1. WAg$_2$Se$_4$ in I-42m: r2SCAN+rVV10 mean atomic volume 27 Å³/atom
2. PdZnF$_6$ in R-3, compare: mixture: DFT-LDA band gap calculated within the local density approximation 1.76 eV
3. Rh$_5$Fe$_3$ in Im-3m: r2SCAN meta-GGA mass per unit volume 10.32 g/cc, decomposition energy (negative if stable) 105 meV atom⁻¹, energy of cohesion 5.22 eV atom⁻¹, D(E$_F$) 0.91 per eV per atom
4. SnKAs in P6$_3$mc: HSEsol magnetic moment 0.0 μB/atom
5. GaCu in Cmcm: r2SCAN+rVV10 theoretical VBM–CBM gap 0.0 eV
6. EuRu2Ge2 in I4/mmm: r2SCAN meta-GGA mass per unit volume 8.96 g/cc, decomposition energy (negative if stable) -115 meV atom⁻¹, energy of cohesion 5.11 eV atom⁻¹, D(E$_F$) 0.73 per eV per atom
7. NbLuBa$_2$O$_6$ in C2/m: r2SCAN meta-GGA r2SCAN electronic dielectric constant 4.54
8. Te$_2$SO$_7$ in Pmn2$_1$: DD-r2SCANH with spin-orbit coupling offset of the lowest direct gap above the band gap computed with DD-r²SCANH 0.09 eV
9. TaMgLi$_3$O$_5$ in P-1: r2SCAN meta-GGA decomposition energy (negative if stable) -2 meV atom⁻¹
10. Cu$_4$Y$_4$O$_9$ in R3m: r2SCAN meta-GGA E$_f$ -2.5 eV atom⁻¹
11. CoGeO$_3$ in C2/c: r2SCAN+U mass per unit volume 5.38 g/cc, decomposition energy (negative if stable) 12 meV atom⁻¹
12. Fe2OF4 in P2/m: r2SCAN+U theoretical VBM–CBM gap 3.3 eV
13. BaB4O7 in R32: r2SCAN meta-GGA magnetic moment 0.0 μB/atom
14. BaSb in Pnma: GGA-PBE mass per unit volume 5.34 g/cc, decomposition energy (negative if stable) 149 meV atom⁻¹, energy of cohesion 3.15 eV atom⁻¹, D(E$_F$) 1.33 per eV per atom
15. CsMgFeSe2S in Cmcm: r2SCAN+rVV10 E$_f$ -1.1 eV atom⁻¹
16. Li$_5$Te$_2$Br in P3m1: PBEsol, at 300 K with vibrations PBEsol volume at 300 K including vibrational effects 24.02 Å³/atom
17. ZnBa$_3$N in C2/m: r2SCAN+rVV10 largest site-resolved magnetic moment 0.38 μ_B, magnetization 0.00 T, absolute DOS spin polarization at E$_F$ 0.0 %, energy of the lowest non-ferromagnetic order relative to the ferromagnetic state -11 meV per magnetic atom
18. Si$_2$ON$_2$ in R3: r2SCAN meta-GGA E$_f$ -1.6 eV atom⁻¹ [expt.: Si2ON2 (sinoite, Cmc21): formation enthalpy -925 kJ/mol, or -1.917 eV/atom (298.15 K)]
19. MgHPO$_4$ in P2$_1$: r2SCAN meta-GGA mass per unit volume 2.91 g/cc, decomposition energy (negative if stable) 58 meV atom⁻¹, energy of cohesion 5.04 eV atom⁻¹
20. Ni$_9$H in P-3m1: r2SCAN meta-GGA mass per unit volume 9.10 g/cc, decomposition energy (negative if stable) 13 meV atom⁻¹, energy of cohesion 4.41 eV atom⁻¹, D(E$_F$) 1.06 per eV per atom
21. La5Mn4Si4H6 in I4/mmm: r2SCAN meta-GGA mass per unit volume 5.30 g/cc, decomposition energy (negative if stable) 3 meV atom⁻¹, energy of cohesion 4.14 eV atom⁻¹, D(E$_F$) 0.21 per eV per atom
22. GaNiTi in P-62m: r2SCAN meta-GGA largest site-resolved magnetic moment 0.16 μ_B, magnetization 0.09 T, absolute DOS spin polarization at E$_F$ 51 %, energy of the lowest non-ferromagnetic order relative to the ferromagnetic state 2 meV per magnetic atom
23. Eu$_2$Rb$_2$OTe$_2$ in I4/mmm: HSE06 hybrid DFT theoretical smallest valence-to-conduction band separation at the same k-point 1.76 eV, mass per unit volume 5.21 g/cc
24. UNSe in Cmce: r2SCAN meta-GGA (remark: the magnetic order is undecided) largest site-resolved magnetic moment 1.63 μ_B, magnetization 0.42 T, absolute DOS spin polarization at E$_F$ 100 %, energy of the lowest non-ferromagnetic order relative to the ferromagnetic state 4 meV per magnetic atom